monoclinic Cd$_{2}$Mg$_{2}$SeTe$_{3}$ (Cm) by r2SCAN+rVV10 → density 4.75 g/cm³, energy above competing phases 36 meV/atom, cohesive energy 2.91 eV/atom